Simulation summary

Task: estimate the DFT-PBE result for Ba2SrHf3O9 (Cmmm, #65).
Answer: conduction-band effective mass 0.49 m_0

Q: What does DFT-r2SCAN give for GaAl3N4 (P-43m)?
A: The conduction-band effective mass is 0.43 m_0.